DFT results

crystal; space group; system; method; remark; ΔE_sub [eV]
titanium indium nitride Ti2InN; R-3m; Ga-for-In substitution (Ga_In), 1-in-7 replacement; DFT-LDA; doubtful: it includes the strain energy of another functional's geometry; -0.31
copper oxide Cu2O; Pn-3m; Na-for-Cu substitution (Na_Cu), 1-in-16 replacement; DFT-LDA; doubtful: it includes the strain energy of another functional's geometry; -1.33
gallium aluminum antimonide GaAl2Sb3; P2; Pb-for-Ga substitution (Pb_Ga), 1-in-4 replacement; N12; doubtful: it includes the strain energy of another functional's geometry; 1.18
CeMo2CSi2; P4/mmm; As substituting for Si, 1 in 8; r2SCAN meta-GGA; -; 0.02
gold antimonide Au5Sb3; Pmm2; Pb-for-Sb substitution (Pb_Sb) (site 1 of 3), 1-in-12 replacement; optB88-vdW; doubtful: it includes the strain energy of another functional's geometry; -0.37
tantalum nitride TaN; P-62m; Lu-for-Ta substitution (Lu_Ta) (6-fold site), 1-in-18 replacement; HSE06 hybrid DFT; -; -0.29
intermetallic TiPd2Zn; I4/mmm; vanadium-for-Ti substitution, 1-in-8 replacement; HSE06 hybrid DFT; doubtful: it includes the strain energy of another functional's geometry; 0.24
intermetallic VCo3; Pm-3m; Ge-for-vanadium substitution (Ge_V), 1-in-8 replacement; DFT-LDA; -; 0.34